optB86b-vdW gives a parallel bilayer of SnS2 on H-MoTe2 midway between AbA BcA and AbA CaB stacking (sites lettered from the bottom, anions in capitals, strained to a common lattice) (remark: not checked against measurements; rough, as the gap is nearly or fully closed; sensitive to the choice of valence shells) an E_rel (reference: AbA BcA stacking) of 33.52 meV per unit cell and an interlayer distance between facing atomic planes of 3.314 Å. rev-vdW-DF2 gives a bilayer of PtSSe (S-Pt-Se from the bottom) on H-MoTe2 in AbA AbC stacking (sites lettered from the bottom, anions in capitals, strained to a common lattice) (remark: not checked against measurements; sensitive to the choice of valence shells) an E_rel (reference: AbA BcA stacking) of 126.15 meV per unit cell and an interlayer distance between facing atomic planes of 3.850 Å. HSE06-D3(BJ) on r²SCAN+rVV10 geometries gives a parallel bilayer of CdI2-type ZnCl2 on H-MoTe2 midway between AbA BcA and AbA CaB stacking (sites lettered from the bottom, anions in capitals, strained to a common lattice) (remark: not checked against measurements; sensitive to the layer spacing, which this method didn't relax) an E_rel (reference: AbA BcA stacking) of 20.87 meV per unit cell.